formula & symmetry & case & method & calculated band gap Eg [eV] & measured \\
\hline
tetragonal MgZnTe2 & P-4m2, #115 & uniaxial [001] strain of -1.2% & HSE06 & 2.47 & - \\
HoCo3B2 & P6/mmm & +1.5% uniaxial strain along [11-20] & HSE06 & 0.00 & - \\
rhombohedral BiAlF6 & R-3, #148 & P = 4 GPa & HSE06 & 7.06 & - \\
tetragonal Ag2TeI4 & I4/m, #87 & biaxially strained by +1.6% in the (100) plane, cell otherwise fixed & PBEsol & 1.44 & - \\
monoclinic Li2MgGeSe2S2 & C2, #5 & - & HSE06 & 3.50 & - \\
hexagonal LiBeAs & P63mc, #186 & - & r²SCAN & 1.76 & - \\
trigonal Mg5ZnTe6 & P-31m, #162 & uniaxial [0001] strain of +2% & HISS+SOC & 0.56 & - \\
orthorhombic K2PdO2 & Cmc21, #36 & - & LDA & 1.34 & - \\
tetragonal GeS2 & I-42d, #122 & biaxially strained by +1.2% in the (110) plane & HSE06 & 3.79 & unstrained GeS2 (phase not stated): band gap = 3.4 eV \\
Hg3Mg2Zn2Se7 & P1 & - & DD-r2SCANH & 1.74 & - \\
Ca2P2O7 & C2/m & - & DD-RSH-CAM & 9.85 & Ca2P2O7 (phase not stated): optical gap = 8.3 eV \\
Bi2Te3-type In2Te3 & R-3m, #166 & uniaxial [0001] strain of +2.4% & HSE06+D3(BJ) & 0.00 & unstrained In2Te3 (α, F-43m): band gap = 1.1 eV (298 K) \\
trigonal LaZrCo2Si2 & P-3m1, #164 & biaxially strained by -3% in the (0001) plane & HSE12s+SOC & 0.00 & - \\
tetragonal In2Ga2BAs5 & I-4m2, #119 & - & HSE06 & 0.62 & - \\
rhombohedral ZnSe & R3m, #160 & - & HSE06 & 2.36 & ZnSe (F-43m): band gap = 2.67 eV (300 K, direct) \\
monoclinic GaSCl & P21/m, #11 & cell parameters taken from AlSCl & rVV10 & 2.36 & - \\